{"formula": "MgHfZrAg", "sg": "P4mm", "xc": "DFT (PBEsol)", "electron-phonon resistivity at 300 K [micro-ohm cm]": 19.3}
{"formula": "orthorhombic ordered Cs0.5Rb0.5Te", "sg": "Pmc2_1", "case": "biaxial ε_∥ = -2%, (001) plane", "xc": "DFT (PBEsol)", "lowest q = 0 optical phonon frequency ν_opt (minus sign if imaginary) [cm⁻¹]": 22.33}
{"formula": "MgPrZn", "sg": "P-62m", "xc": "PET-OMat-S (machine-learned potential)", "average volume per atom [Å3/atom]": 24.8}
{"formula": "CaSnO3", "sg": "R-3", "case": "-2% biaxial strain in the (0001) plane", "xc": "DFT (PBEsol)", "remark": "without LO-TO splitting", "top zone-centre optical mode [cm⁻¹]": 622}
{"formula": "orthorhombic CaPdGa2Si", "sg": "Imm2", "xc": "PET-OMat-S (machine-learned potential)", "lowest q = 0 optical phonon frequency ν_opt (minus sign if imaginary) [cm⁻¹]": 59.80}
{"formula": "antiperovskite Ca3AuN", "case": "-2.4% [001] uniaxial strain", "xc": "PET-MAD-S 1.6 (machine-learned potential)", "ΔE vs. the undeformed cell [meV atom⁻¹]": 4.091, "longitudinal stress in uniaxial tension (+) or compression (−) [GPa]": -2.478}
{"formula": "monoclinic Rb2BiSbO4", "sg": "C2", "case": "+3% [100] uniaxial strain, lateral dimensions fixed", "xc": "optPBE-vdW", "calculated E_gap [eV]": 2.00}
{"formula": "tetragonal CsBe4P3", "sg": "P4/mmm", "xc": "r2SCAN meta-GGA", "remark": "doubtful", "CBM effective mass [m_0]": 0.36}
{"formula": "tetragonal NaBaTa2O6", "sg": "P4/mmm", "xc": "DFT (PBEsol)", "electronic DOS in a window of about ±0.2 eV centered on the Fermi energy [states/eV per atom]": 0.166, "G_H [GPa]": 109.6, "VRH-averaged elastic modulus E [GPa]": 278.1, "C11 [GPa]": 341.3, "C12 [GPa]": 172.1, "C13 [GPa]": 88.48}
{"formula": "rhombohedral CsNdO2", "sg": "R-3m", "xc": "SevenNet-l3i5 (machine-learned potential)", "G_H [GPa]": 35.32, "VRH-averaged elastic modulus E [GPa]": 90.84, "C11 [GPa]": 153.5, "C12 [GPa]": 53.22, "C13 [GPa]": 29.35, "C33 [GPa]": 117.4}
{"formula": "cubic LiAgTe", "sg": "F-43m", "xc": "SCAN0", "calculated minimum direct band gap [eV]": 2.025}
{"formula": "Al3Ga2PAs4", "sg": "Imm2", "case": "at 2 GPa", "xc": "GFN1-xTB (tight binding)", "lowest q = 0 optical phonon frequency ν_opt (minus sign if imaginary) [cm⁻¹]": 50.62}
{"formula": "tetragonal Zr4NiCu", "sg": "P4/mmm", "xc": "EAM (force field)", "G_H [GPa]": 40.52, "VRH-averaged elastic modulus E [GPa]": 108.4, "C11 [GPa]": 135.6, "C12 [GPa]": 88.27, "C13 [GPa]": 102.7, "C33 [GPa]": 145.9}
{"formula": "trigonal SnSbAsO6", "sg": "P312", "xc": "DFT (PBEsol)", "bulk modulus B_0 [GPa]": 112}
{"formula": "rhombohedral Li8SF6", "sg": "R-3", "xc": "PET-MAD-S 1.6 (machine-learned potential)", "C44 [GPa]": 19.86, "Poisson's ratio from the Hill-averaged bulk and shear moduli": 0.297, "polycrystalline longitudinal sound velocity [km/s]": 6.097, "polycrystalline shear wave velocity [km/s]": 3.274, "Debye temperature derived from elastic moduli [K]": 497.4}
{"formula": "6H-CdI2", "sg": "P3m1", "xc": "GW (G0W0@PBEsol)", "calculated E_gap [eV]": 3.40, "measured": "CdI2 (phase not stated): band gap = 3.5 eV"}